Simulation summary

1. hydroxylated monoclinic ZrO2(-111) with 4.5 bridging OH nm⁻², tetrakis(dimethylamido)hafnium adsorbed on a full inhibitor layer of ethanol (bound by EtOH + OH* → C2H5O* + H2O; 4.5 per nm²), 1.33 nm² surface unit cell: transition-state theory on r2SCAN+rVV10 (remark: not checked against measurements; with estimated vibrations) log10 of the molecular desorption rate constant in s⁻¹ at 150 °C 12.6